Calculated properties

## In6S7 in P21/m, -1.5% biaxial strain in the (010) plane
DFT-PBEsol results
energy relative to the unstrained cell: 2.934 meV/atom
mean in-plane stress, positive in tension: -1.307 GPa

## Xe in P63/mmc
PBEsol+D3 results
volume: 53.7 Å³ per atom

## BiGdSO2 in Cm, no. 8
DFT-PBEsol results
lattice constant a: 8.581 Å
lattice constant b: 10.91 Å
lattice constant c: 4.250 Å
density: 7.204 g/cm³
mean distance to the nearest neighbour: 2.313 Å
β of the conventional cell: 94.20 °

## GaCdGd in P63/mmc, no. 194
SevenNet-l3i5 (machine-learned potential) results
elastic constant C44: 28.85 GPa
Poisson's ratio (Hill average): 0.306
longitudinal speed of sound in a polycrystal: 3.479 km/s
transverse speed of sound in a polycrystal: 1.840 km/s
elastic Debye temperature: 215.1 K

## Ni6Ru4Co3Fe in Pm, no. 6
DFT-HSE06 results
remark: doubtful: the cell isn't fully relaxed
magnetic moment: 1.43 μB per atom

## LaNa3As2 in P-3m1, no. 164
DFT (LDA) results
hole mass (harmonic mean over directions): 0.649 m_e

## Zr2Cu4Te5S in Cm, no. 8, +1.5% biaxial strain in the (001) plane
PET-OMAD-S (machine-learned potential) results
energy relative to the unstrained cell: 3.001 meV/atom
mean in-plane stress, positive in tension: 1.327 GPa

## Sn3Ta2Te10 in P-3m1, no. 164
r²SCAN+rVV10 results
density of states within about 0.4 eV of the Fermi level: 0.490 states/eV per atom

## Bi2MoO6 in Aea2
DFT-PBEsol results
formation energy: -1.72 eV per atom

## Ni5Mo in P-62m, no. 189
optB88-vdW results
density of states within about 0.2 eV of the Fermi level: 1.133 states/eV per atom

## Sn2TiBaO6 in P4mm, no. 99, on the lattice of BaZrSn2O6
DFT-PBEsol results
computed band gap: 1.73 eV

## Nb3CrAl2C2 in P3m1
DFT-HSE06 results
density of states within about 0.2 eV of the Fermi level: 0.303 states/eV per atom